At the MACE-MPA-0 (machine-learned potential) level, monoclinic LaRuRhSiP [C2] shows a LaRu2SiP–LaRh2SiP mixing energy (I4mm endmembers as reference) of -15.43 meV atom⁻¹.